Calculated properties

TiSiO₄ (Pmc2₁, No. 26), (010)-oriented surface, 15.3 Å thick film / SCAN / E_vac − E_CBM: 3.34 eV
In₃Ga₂ScN₆ (C2/m, No. 12) / PBEsol / me*: 0.14 m0
Pb₃C₂Ge (P3m1, No. 156), point defect B_C (site 2 of 2), x_B = 12.5% / r2SCAN / N(E) within ~0.4 eV of EF: 0.171 states/eV per atom
Li2CuVS4 (P-42m) / PBEsol (remark: doubtful) / harmonic average of the effective mass of holes over crystal directions: 1.619 m0
TiAgGe (P6̄2m, No. 189), (101̄0)-oriented surface, 17.5 Å thick film / PBE / N(E) within ~0.2 eV of EF: 0.863 states/eV per atom / spin polarization near the Fermi level: -3.54 % / max. atomic spin moment ms: 0.589 μ_B
D022 Al₃Ti (I4/mmm, No. 139), (100)-oriented surface, 5.7 Å thick film / PBEsol / average distance from each atom to its closest neighbor: 2.703 Å / film thickness (nucleus to nucleus): 3.884 Å / minimum interatomic distance: 2.662 Å
Hf4Zr2C5N (Pm) / PBEsol / N(E) within ~0.4 eV of EF: 0.162 states/eV per atom / formation energy referenced to the P2/m phases of Hf₂ZrN₃ and Hf₂ZrC₃: -35.09 meV/atom
Al₃Ga₃AsSb₅ (P1, No. 1), point defect Se_Sb (site 3 of 5), sublattice concentration 1/10 / LDA / unit-cell edge length a: 4.267 Å / lattice parameter b: 7.325 Å / lattice parameter c: 11.16 Å / ⟨dNN⟩ (dopant site, 4-fold coordination): 2.581 Å / volume change per atom: -0.891 %